compound  space group  method  remark  ΔE$_{f}$ [eV atom⁻¹]  experimental value
MnFe2O4  Fd-3m  PBE  doubtful: it includes the strain energy of another functional's geometry  -1.38  formation enthalpy -292.8 kcal/mol (spinel, 298 K, galvanic cell EMF)